α-cristobalite SiO2(101) with 4.9 OCH3 per nm², C atom (in C6H6N; bonded to H and 2 C; one of 5 alike) of reacted aniline (split into C7H9N (with CH3 from the slab, with no bond to the surface) and H (on O)), coverage 0.61 per nm² by r2SCAN ΔSCF on r2SCAN+rVV10 geometries (remark: its lab check passed, but had no case like this; other products may be lower) => C 1s binding energy (referenced to the vacuum level of the adsorbate-free surface, calibrated to one measured line) 289.08 eV
hydroxyl-covered m-HfO2(-111) with terminal OH at 2.3/nm², bridging OH at 2.3/nm² and H2O at 2.3/nm², C atom (in C4F5; bonded to 2 C and F; C-C 1.35 to 1.43 Å, C-F 1.37 Å) of reacted hexafluorobutadiene (split into F (on Hf) and C4F5 (on O)), surface coverage 0.76 nm⁻² by r2SCAN ΔSCF on r2SCAN+rVV10 geometries (remark: its lab check passed, but had no case like this; other products may be lower) => C 1s binding energy (referenced to the vacuum level of the adsorbate-free surface, calibrated to one measured line) 291.41 eV